Calculated properties

r2SCAN+rVV10, at 0 K, by one route gives epsilon-FeO(OH) a spontaneous electric polarisation (P_s) of 38.2 μC cm⁻².
r2SCAN, at 0 K, by one route predicts that LiBe2BS4 [Pmn21] has a spontaneous electric polarisation (P_s) of 75.8 μC cm⁻².
r2SCAN, at 0 K, by one route gives Li3AlF6 [Pna21] a spontaneous electric polarisation (P_s) of 0.2 μC cm⁻².
r2SCAN+rVV10, at 0 K, by one route gives Na2LiNbSe4 [C2] a spontaneous electric polarisation (P_s) of 29.0 μC cm⁻².